Computed values

We ran r2SCAN on a neutral Sn interstitial in Ba2TiSnO6 (#38) (30-atom cell) and found that its largest shift of a host atom is 0.898 Å.